We ran the RPA on the volume (on PBEsol's orbitals) on Fr2Ac3SbPo4 [R-3m] and found that its V0 (RPA) is 45.97 A^3/atom.

When rhombohedral Cs₄RbAgBi₂ [R3̄m, rhombohedral] is calculated with the RPA on the volume (on PBEsol's orbitals), the V0 (RPA) is 46.26 A^3/atom.